crystal & case & functional & remark & energy of the conduction valley at 0.25 of the way from K to H relative to the band edge (undoped host) [eV] & change on doping in the energy of the conduction valley at 0.25 of the way from K to H relative to the band edge [eV] \\
\hline
2H-WS2 (P63/mmc) substitutionally doped with vanadium to 3.7×10²⁰ cm⁻³ (2% of the tungsten sites) & bulk layered crystal, periodic array of neutral dopants, at the undoped r2SCAN+rVV10 lattice, no spin-orbit coupling & TASK on r2SCAN+rVV10 geometries & not checked against measurements & 0.022 & -0.015 \\